Calculated properties

Within r2SCAN+rVV10, C14H10N2O6V (P-1) is found to have a nitrogen 2p occupation number per atom of 3.4, a DOS-weighted average of E − E_VBM over occupied N 2p states of -5.17 eV, a hydrogen 1s occupation number per atom of 0.6, a DOS-weighted average of E − E_VBM over occupied H 1s states of -6.77 eV, a vanadium 3d occupation number per atom of 3.1 and a DOS-weighted average of E − E_VBM over occupied V 3d states of -3.11 eV.

Fr2PuO2Br4 (P2_1/c, No. 14) was studied in r2SCAN+U, where its plutonium 6d occupation number per atom equals 1.7, its DOS-weighted average of E − E_VBM over occupied Pu 6d states equals -3.00 eV, its plutonium 5f occupation number per atom equals 4.9, its DOS-weighted average of E − E_VBM over occupied Pu 5f states equals -2.27 eV, its oxygen 2p occupation number per atom equals 4.1 and its DOS-weighted average of E − E_VBM over occupied O 2p states equals -3.71 eV.

Within DFT-r2SCAN, barium iridate (Cmcm, No. 63) is found to have a barium 5p occupation number per atom of 5.8, a Ba 5p-band center vs. EF (occupied states) of -12.17 eV, an iridium 5d occupation number per atom of 6.7, an Ir 5d-band center vs. EF (occupied states) of -3.56 eV, an oxygen 2p occupation number per atom of 4.9 and an O 2p-band center vs. EF (occupied states) of -4.17 eV.

C10H10Br2O6 (Cc) was studied in r2SCAN+rVV10, where its bromine 4p occupation number per atom equals 5.0 and its DOS-weighted average of E − E_VBM over occupied Br 4p states equals -2.09 eV.